Simulation summary

According to transition-state theory on HSE06-D3(BJ)//r2SCAN+rVV10, the reaction O-H* + Ru(EtCp)(dmpd) → O-Ru(EtCp)* + Hdmpd (Ru(EtCp)(dmpd) = (2,4-dimethylpentadienyl)(ethylcyclopentadienyl)ruthenium) at a full inhibitor layer of bis(dimethylamino)dimethylsilane (bound by SiMe2(NMe2)2 + H* → SiC4H12N* + C2H7N; 2.1 per nm²), less one molecule per cell, on amorphous SiO2 film surface with an areal OH density of 4.1/nm² (A = 1.45 nm², P = 10 Pa) (remark: not checked against measurements; one patch of a glass that a learned potential made; the reference layer relaxed to a lower form; the slab has a lower form; with estimated vibrations) has an Ea for desorption of the gaseous product (Arrhenius, 250 °C) of 0.79 eV and a base-10 logarithm of the product desorption rate constant in s⁻¹ at 250 °C of 12.0.
At the transition-state theory on ωB97M-V//r2SCAN+rVV10 level, the reaction C3H7Cl2Si* + H2O → C3H8Cl2OSi + H* at a full inhibitor layer of trichloro(propyl)silane (bound by Si(nPr)Cl3 + H* → SiC3H7Cl2* + HCl; 2.6 per nm²) on amorphous Si3N4 with 4.3 NH2 and 4.3 NH per nm² (1.16 nm² cell, gas at 10 Pa) (remark: r2SCAN+rVV10 missed its lab check on layers' densities and losses; its edge-sharing tetrahedra may be unusually reactive; one patch of a glass that a learned potential made; the slab has a lower form) shows an Ea for desorption of the gaseous product (Arrhenius, 250 °C) of 0.79 eV and a base-10 logarithm of the product desorption rate constant in s⁻¹ at 250 °C of 10.3.
At the transition-state theory on optB88-vdW//r2SCAN+rVV10 level, the reaction [C5H7O2]* + Mo(cht)(CO)3 → [C5H7O2]Mo(cht)(CO)2* + CO (Mo(cht)(CO)3 = tricarbonyl(cycloheptatriene)molybdenum) at a full inhibitor layer of acetylacetone (enol) (bound by Hacac + OH* → C5H7O2* + H2O; 3.6 per nm²) on amorphous Al2O3 with 7.2 OH per nm² (1.11 nm² cell, gas at 10 Pa) (remark: not checked against measurements; one patch of a glass that a learned potential made; the separated products may be too high; the slab has a lower form; with estimated vibrations) shows an Ea for desorption of the gaseous product (Arrhenius, 250 °C) of 0.50 eV and a base-10 logarithm of the product desorption rate constant in s⁻¹ at 250 °C of 9.5.
According to transition-state theory on HSE06-D3(BJ)//r2SCAN+rVV10, the reaction [C6H6N]* + HfCp2Cl2 → Cl* + [C6H6N]Hf(C5H5)2Cl (HfCp2Cl2 = dichlorobis(cyclopentadienyl)hafnium) at a full inhibitor layer of aniline (bound by aniline + OH* → C6H6N* + H2O; 4.2 per nm²), less one molecule per cell, on amorphous HfO2 with 6.7 OH per nm² (1.19 nm² cell, gas at 10 Pa) (remark: not checked against measurements; one patch of a glass that a learned potential made; with estimated vibrations) has an Ea for desorption of the gaseous product (Arrhenius, 250 °C) of 1.39 eV and a base-10 logarithm of the product desorption rate constant in s⁻¹ at 250 °C of 4.5.
At the transition-state theory on optB88-vdW//r2SCAN+rVV10 level, the reaction O-H* + SiHCl3 → O-SiHCl2* + HCl on a-Si2N2O with mixed termination (1.7 NH2 + 3.4 OH + 3.4 NH per nm²) (A = 1.18 nm², P = 10 Pa) (remark: not checked against measurements; its edge-sharing tetrahedra may be unusually reactive; one patch of a glass that a learned potential made; the adsorbed by-product has given its proton to another atom; the slab has a lower form) shows an Ea for desorption of the gaseous product (Arrhenius, 250 °C) of 0.64 eV and a base-10 logarithm of the product desorption rate constant in s⁻¹ at 250 °C of 9.9.
According to transition-state theory on optB88-vdW//r2SCAN+rVV10, the reaction O-H* + Zr(NMe2)4 → O-Zr(NMe2)3* + HNMe2 (Zr(NMe2)4 = tetrakis(dimethylamido)zirconium) at a full inhibitor layer of (dimethylamino)trimethylsilane (bound by SiMe3(NMe2) + H* → SiC3H9* + C2H7N; 3.0 per nm²), less one molecule per cell, on hydroxylated m-ZrO2(-111), bridging OH coverage 4.5 nm⁻² (A = 1.33 nm², P = 10 Pa) (remark: not checked against measurements; with estimated vibrations) has an Ea for desorption of the gaseous product (Arrhenius, 250 °C) of 0.63 eV and a base-10 logarithm of the product desorption rate constant in s⁻¹ at 250 °C of 12.8.
At the transition-state theory on r2SCAN+rVV10 level, the reaction C5H7O2* + H* → Hacac at a full inhibitor layer of acetylacetone (enol) (bound by Hacac + OH* → C5H7O2* + H2O; 2.0 per nm²) on amorphous TiO2 film surface with an areal OH density of 4.1/nm² (1.46 nm² periodic slab model) (remark: this method missed its lab check on layers' densities and losses; one patch of a glass that a learned potential made) shows an Ea for desorption of the gaseous product (Arrhenius, 250 °C) of 1.44 eV, a log10 A (s⁻¹) for desorption of the gaseous product at 250 °C of 18.1 and a base-10 logarithm of the product desorption rate constant in s⁻¹ at 250 °C of 4.2.
According to transition-state theory on r2SCAN+rVV10, the reaction C2H3O2* + H* → AcOH at a full inhibitor layer of acetic acid (bound by AcOH + OH* → C2H3O2* + H2O; 3.4 per nm²) on OH-terminated a-WO3 (4.1 OH/nm²) as a model for tungsten native oxide (1.46 nm² periodic slab model) (remark: this method missed its lab check on layers' densities and losses; one patch of a glass that a learned potential made) has an Ea for desorption of the gaseous product (Arrhenius, 250 °C) of 0.74 eV, a log10 A (s⁻¹) for desorption of the gaseous product at 250 °C of 18.3 and a base-10 logarithm of the product desorption rate constant in s⁻¹ at 250 °C of 11.1.